Q: What does DFT-r2SCAN give for Ti3NbSiC2 in Cmcm?
A: The density of states within about 0.4 eV of the Fermi energy is 0.392 states/eV per atom.

Task: estimate the SCAN+rVV10 result for NiPtSi2Ti2 in R3m.
Answer: heat of formation -1.01 eV per atom

Q: What does rev-vdW-DF2 give for PtZrSe3Te in Pm (on the lattice of HfZrSe3Te)?
A: The density of states within about 0.2 eV of the Fermi energy is 0.266 states/eV per atom.

Q: What does rev-vdW-DF2 give for C3Se8 in P-1 (under 0.5 GPa pressure)?
A: The mean atomic volume is 22.5 Å³ per atom.

Task: estimate the MACE-MPA-0 (machine-learned potential) result for Co4Ni2Pd3 in Immm.
Answer: mean atomic volume 12.7 Å³ per atom

Q: What does HSE06+D3(BJ) give for C8H6Se2 in P2_1/c?
A: The computed minimum vertical band gap is 3.287 eV, the VRH shear modulus G is 3.42 GPa, the modulus of elasticity (Hill average) is 9.26 GPa and the Hill-averaged Poisson ratio is 0.355.

Q: What does DFT-r2SCAN give for BaIn3Mg in I-4m2?
A: The mean atomic volume is 29.4 Å³ per atom.

Task: estimate the DFT-PBEsol result for Cu2GaInS4 in I-42m (under 6 GPa pressure).
Answer: effective mass of electrons 0.10 m_e